Computed values

We ran r²SCAN on NaRuO3 (Cmcm) and found that its net magnetic moment is 0.00 μB/atom.